First-principles data

Q: What does r2SCAN+rVV10 give for the reaction Si2Cl6 → Si(SiCl3)Cl2* + Cl* on bare copper(111) (0.88 nm² periodic slab model) (remark: this method missed its lab check on barriers)?
A: The apparent activation energy relative to the separated reactants is -0.01 eV.

Q: What does harmonic transition-state theory on r2SCAN+rVV10//rev-vdW-DF2 give for CHCCCH₂CHCO(ads) → CHCCCH₂CHC(ads) + O(ads) on the Rh(211) surface (remark: the same calculation in rev-vdW-DF2 missed its lab check on barriers; the slab's lower magnetic state isn't used)?
A: The 200 °C forward rate constant, log10(k/s⁻¹) is 3.5, the 300 °C forward rate constant, log10(k/s⁻¹) is 5.0, the 400 °C forward rate constant, log10(k/s⁻¹) is 6.0 and the log10(k_rev/s⁻¹) at 300 °C, per site at unit coverages is 1.1.